PBEsol on r2SCAN+rVV10 geometries gives a free-standing (011) film of 3 cation layers cut from non-polar orthorhombic (Pbcn) HfO2 (indexed on a 4.9 × 5.7 × 5.2 Å cell, bare) (remark: not checked against measurements; it may have no barrier to the lower form; only metastable) a γ_surf (mean of both faces) of 1.84 J/m², an energy with respect to the bulk monoclinic (P21/c) phase of 1580.4 meV per cation and a size of the vacuum-level shift from one face to the other of 0.14 eV.